HSE06 ΔSCF on r2SCAN+rVV10 geometries gives a Cl atom (in C3H7Cl2HfO; bonded to Hf; accepting an H bond from O; one of 2 alike) of the adsorbed product of the step O-HfCl3* + iPrOH → O-HfCl2(OiPr)* + HCl (earlier: HfCl4 binds at O-H and loses Cl as HCl) on silanol-terminated SiO2 (α-cristobalite, (101) face) with 4.9 single ≡Si–OH sites per nm² (areal coverage of 0.61 per square nanometer) (remark: its lab check passed, but had no case like this; the product may have lower forms) a core-level Cl 2p3/2 binding energy (from the vacuum level of the adsorbate-free surface, calibrated to one measured line) of 204.78 eV. PBEsol ΔSCF on r2SCAN+rVV10 geometries gives a Cl atom (bonded to Sn; accepting an H bond from O; one of 4 alike) of intact adsorbed SnCl4 on hydroxylated α-Al2O3(0001), with 15.3 bridging OH per nm² (coverage 0.73 per nm²) (remark: its lab check passed, but had no case like this; a bond of the surface opens) a core-level Cl 2p3/2 binding energy (from the vacuum level of the adsorbate-free surface, calibrated to one measured line) of 203.43 eV.